Computed values

When Au (Fm-3m) is measured, the C11 is 192.9 GPa (single crystal), the C12 is 163.1 GPa (fcc, 300 K) and the C44 is 42 GPa (cubic, single crystal, 296.5 K). With r²SCAN, we obtain for gold in Fm-3m, #225 an elastic stiffness constant C11 of 169 GPa, an elastic stiffness constant C12 of 147 GPa and an elastic stiffness constant C44 of 26.3 GPa. With r²SCAN+U, we obtain for manganese fluoride (Mn2F7) in C2/m, #12 a T_Curie of 47 K, a TMF of 83 K, a paramagnetic Curie–Weiss temperature of 82 K, a magnon bandwidth of 22 meV, a magnon stiffness of 17 meV Å² and a magnetic exchange stiffness (Aex) of 0.41 pJ/m. With r²SCAN+rVV10, we obtain for cesium manganese titanium sulfide (Cs2MnTiS4) in Fddd, #70 a cell volume per atom of 31 A^3/atom. Calculations on intermetallic YTiFe4 in F-43m, #216 with r²SCAN yield a plasma frequency of 3.11 eV, an RMS Fermi velocity of 3.83 ×10⁵ m/s, a resistivity–mean free path product (ρλ) of 23.4 ×10⁻¹⁶ Ω m² and a current spin polarisation P of 49 %. With r²SCAN+rVV10, we obtain for Hg4SeS3 in Pmn21, #31 an elastic stiffness constant C11 of 76.9 GPa, an elastic stiffness constant C12 of 48.3 GPa, an elastic stiffness constant C13 of 45.4 GPa, an elastic stiffness constant C22 of 70.6 GPa, an elastic stiffness constant C23 of 43.2 GPa and an elastic stiffness constant C33 of 88.7 GPa. With r²SCAN, we obtain for manganese ruthenium nitride (Mn2RuN) in R3m, #160 a R(450 nm) of 59 %, a R(550 nm) of 58 %, a R(633 nm) of 58 % and a R(650 nm) of 59 %. With r²SCAN+rVV10, we obtain for C30H38S12 in P-1 a hole band mass in a direction inclined at 2° to [100] of 3.2 m_e and a hole effective mass at 4° from the b axis of 15 m_e. Calculations on intermetallic BaAuZn2 in Cmcm, #63 with r²SCAN yield a plasma frequency of 3.90 eV, an RMS Fermi velocity of 5.30 ×10⁵ m/s, a resistivity–mean free path product (ρλ) of 19.3 ×10⁻¹⁶ Ω m², an ωp,min of 2.62 eV, a highest plasma frequency ωp in any direction of 4.44 eV and a resistivity–mean free path product along the best axis of 15.2 ×10⁻¹⁶ Ω m². With r²SCAN, we obtain for K3LaSb2O6 in P-3m1 a ΔEf of -2.1 eV per atom. Calculations on Ta4RuRh5 in P-1 with r²SCAN yield a cell volume per atom of 15 A^3/atom. With r²SCAN+rVV10, we obtain for HgGeS in Pmmn, #59 an interband imaginary permittivity ε″ at 3 eV of 15 and an interband imaginary permittivity ε″ at 5 eV of 8.1. With r²SCAN+U+rVV10, we obtain for thallium nickel chloride (Tl2NiCl8) in C2/m, #12 a mean Bader basin volume V_Bader of Tl of 17.9 Å³, a mean Bader basin volume V_Bader of Ni of 10.1 Å³ and a mean Bader basin volume V_Bader of Cl of 29.2 Å³.